Within HSE, a Si dangling bond (backed by three Si, a centre of the Pb family) near the interface of SiO2 on Si(001) (model 3) (0.9 Å into the Si from interface 1, Fermi level at the VBM of Si, against H2 molecules) (remark: one site in one model; not checked against measurements) is found to have a formation energy from the H-passivated site (charge +1) of 1.18 eV, a formation energy from the H-passivated site (charge 0) of 1.17 eV and a formation energy from the H-passivated site (charge -1) of 2.02 eV.